DFT results

According to DFT (r2SCAN), neutral interstitial C (Cᵢ) in triclinic ScCu₂Zn₁₀ in P1̄, No. 2 (26-atom simulation cell) has a density of states within about 0.4 eV of the Fermi level of 0.284 states/eV per atom.
According to DFT (PBEsol), the neutral Ga vacancy (V_Ga) in rhombohedral ordered Ga₀.₅Al₀.₅Bi in R3m, No. 160 (28-atom simulation cell) has a density of states within about 0.4 eV of the Fermi level of 0.330 states/eV per atom.
According to DFT (r2SCAN), monoclinic Y₆Bi₅Te in C2/m, No. 12 has a density of states within about 0.4 eV of the Fermi level of 0.216 states/eV per atom.
At the SOGGA11 level, a neutral Zn-on-Pt antisite defect (Zn_Pt) in monoclinic Y₂PtZn₅ in P2₁/m, No. 11 (32-atom simulation cell) shows a density of states within about 0.4 eV of the Fermi level of 0.509 states/eV per atom.
At the DFT (PBEsol) level, substitutional Cd on the Au site (Cd_Au) in B11 TiAu in P4/nmm, No. 129 (1/16 substitution) shows a density of states within about 0.4 eV of the Fermi level of 0.587 states/eV per atom.
At the hybrid DFT (HSE06) level, substitutional Au on the Pt site (Au_Pt) (site 1 of 2) in D024 TiPt₃ in P6₃/mmc, No. 194 (1/24 substitution) shows a density of states within about 0.4 eV of the Fermi level of 0.268 states/eV per atom.
According to r2SCAN+rVV10, hexagonal Ti₃SiN₂ in P6₃/mmc, No. 194 has a density of states within about 0.4 eV of the Fermi level of 0.371 states/eV per atom.
At the HISS level, the neutral Mo vacancy (V_Mo) (site 2 of 2) in orthorhombic Mo₂IrRh in Pmm2, No. 25 (32-atom simulation cell) shows a density of states within about 0.4 eV of the Fermi level of 0.623 states/eV per atom.